First-principles data

r²SCAN predicts that LaIr₂Si₂ (P4/nmm, tetragonal) has a density of 10.93 g/cm³, an energy above competing phases of 23 meV/atom, a cohesive energy of 6.61 eV/atom and a states at Fermi level of 0.54 per eV per atom.

r2SCAN+rVV10 gives ThPt₅ (P6/mmm, hexagonal) a magnetic moment of 0.00 μB/atom.

DD-r2SCANH with spin-orbit coupling predicts that Sr₂AgO₂Cl (R3̄m, rhombohedral) has an excess of the least direct gap over the band gap by DD-r2SCANH of 0.12 eV.

r2SCAN, with faces that PET-OMat relaxed and DFT didn't predicts that Ni2Ga3 (P-3m1) has a formation energy of a 5 nm particle, from slabs that a learned potential alone relaxed of -0.293 eV per atom.

r²SCAN gives LaPt2Si2 (P4/nmm) a magnetic moment of 0.00 μB/atom.

r2SCAN+rVV10 gives ZrTe3 (P21/m) a formation energy of -0.83 eV/atom.

VASP (RPBE) predicts that Pt₃Al/Re/Ru(0001) at 200 °C has a lowest exchange energy with the second layer of 1.68 eV, a M-CO stretch of atop CO of 451 cm⁻¹, a C-O stretch of atop CO of 2068 cm⁻¹, a desorption temperature of 268 K and a CO coverage of 0.005 ML.

r2SCAN+rVV10 predicts that LaZrAs (I4/mmm, tetragonal) (remark: the magnetic order is undecided) has a magnetic moment of 0.00 μB/atom.

PBEsol gives a 0.5-micron InP layer with 1E16/cm³ doping an energy above the binaries of 0.0 meV per atom.

r²SCAN gives Si: silicon with 4 O added and 1 Si removed, structure 9b5f59 an energy from the start of -0.89 eV.

LDA gives TiCr4Ge3 (I4/mcm) a formation energy of -0.12 eV/atom.

r²SCAN gives Ruddlesden-Popper dibarium stannate (I4/mmm, tetragonal) a computed band gap of 3.45 eV.

r²SCAN gives samarium sesquioxide (R3̄c, rhombohedral) a density of 7.29 g/cm³ and an energy above competing phases of 49 meV/atom. Measurements on Sm2O3 (phase not stated) find a density of 7.11 g/cm³.

Our DFT code (PBE-D3) gives GeHBr(CN)2 a lattice energy of 81.8 kJ/mol and a molar volume of 82.0 cm³/mol.

HSE06+D3 gives MnBrCl (P3m1, trigonal) a magnetic moment of 0.00 μB/atom.

r²SCAN predicts that Li₂Y₂Cu₂P₃ (P3̄m1, trigonal) has a volume of 16.5 Å³/atom.

VASP (PBE, half hole) predicts that the F–Si–O–Si(NH)–Br dimer structure under +2% strain has a O 1s shift of -0.89 eV and a Si 2p shift of the left atom of 1.90 eV.

Our DFT code (PBE) predicts that cation-initiated InP on GaInAs₂ under +0.5% strain (remark: positive if it keeps its carrier in the second material) has a valence band offset of 0.404 eV and a conduction band offset of 0.437 eV.

PBE predicts that CaSn₃(111) surface (Pm3̄m, cubic) has a work function of 3.62 eV.

r²SCAN predicts that Pd₆Tl₂H (Fm3̄m, cubic) has a volume of 14.9 Å³/atom.

r2SCAN+rVV10 gives US₂O₉ (P1̄, triclinic) a volume of 13.7 Å³/atom.

r2SCAN+rVV10 predicts that Sr₂RhSbO₆ (P2₁/c, monoclinic) has a formation energy of -2.21 eV/atom.

r2SCAN+rVV10 predicts that La₂RhPtH (Amm2, orthorhombic) has a density of 9.71 g/cm³, an energy above competing phases of 27 meV/atom, a cohesive energy of 5.46 eV/atom and a states at Fermi level of 0.46 per eV per atom.

r²SCAN gives DyCoAl₄Si₂ (P4/mmm, tetragonal) a formation energy of -0.42 eV/atom.